{"formula": "LaAgTi2O6", "sg": "P4/mmm", "xc": "DFT (PBE)", "lattice parameter a [Å]": 3.892, "c-axis lattice parameter [Å]": 7.904, "density ρ [g cm⁻³]": 6.082, "average nearest-neighbor distance ⟨dNN⟩ [Å]": 2.102, "d_min(Ag–first shell) [Å]": 2.752, "longest Ag bond length in the first coordination shell [Å]": 2.892}
{"formula": "AlCu", "sg": "R-3m", "experimental value": "AlCu (C2/m): formation enthalpy -9.8 kcal/mol (298 K)", "xc": "PET-MAD-S 1.6 (machine-learned potential)", "formation energy from the elements [eV atom⁻¹]": -0.1}
{"formula": "GeSi2N4", "sg": "Pm", "case": "-1% uniaxial strain along [001]", "xc": "HSE06@PBE", "theoretical smallest direct gap [eV]": 5.216}
{"formula": "wurtzite AlSb", "sg": "P63mc", "case": "-2.25% uniaxial strain along [0001], other dimensions held", "xc": "PET-OMat-S (machine-learned potential)", "elastic strain energy [meV atom⁻¹]": 4.950, "uniaxial stress σ (positive in tension) [GPa]": -2.404}
{"formula": "ZrV3Si8", "sg": "Cm", "xc": "DFT (PBEsol)", "average nearest-neighbor distance at the 10-coordinate V site [Å]": 2.600}
{"formula": "cubic K3Sb", "sg": "Fm-3m", "case": "at 4 GPa", "xc": "DFT (PBE)", "remark": "doubtful", "direction-averaged hole mass mh (harmonic mean) [mₑ]": 0.884}
{"formula": "LuScO2I2", "sg": "P4mm", "xc": "DFT (LDA)", "CBM effective mass [mₑ]": 2.45}
{"formula": "Cd2Bi", "sg": "P63/mmc", "xc": "PBE+SOC", "remark": "doubtful", "density of states within about 0.2 eV of the Fermi energy [states/eV per atom]": 0.522}